Calculated properties

[r²SCAN] Nb5Si4 in P4_12_12, no. 92: elongation of the equilibrium crystal habit = 1.12, degree of flatness of the equilibrium particle shape = 1, surface area fraction of the dominant form on the equilibrium crystal shape = 32.6 %, average surface energy γ_avg of the Wulff particle = 1.93 J/m², nanoparticle formation energy (size 5 nm) = -0.406 eV atom⁻¹, Wulff crystal sphericity = 0.95